Simulation summary

Task: estimate the r2SCAN meta-GGA result for Rb2Au3In (space group Pmma).
Answer: total magnetic moment per atom 0.00 μB/atom